DFT results

DFT-r2SCAN predicts that YBr<sub>3</sub> (space group P6<sub>3</sub>/m) (on the lattice of CeBr3) has a calculated bandgap of 3.75 eV. DFT-r2SCAN gives Na<sub>2</sub>LiCa<sub>6</sub>N<sub>3</sub>Se<sub>3</sub> (space group C2/m) (+3% biaxial strain in the (100) plane) a V/N of 20.8 Å^3/atom. DFT-PBEsol gives LiIr<sub>2</sub>AgO<sub>6</sub> (space group R3) a density of states within about 0.2 eV of the Fermi energy of 0.625 states/eV per atom. DFT-r2SCAN predicts that ordered Sn<sub>0.125</sub>Si<sub>0.875</sub>C (space group R3m) (+1% biaxial strain in the (0001) plane) has a V/N of 11.2 Å^3/atom.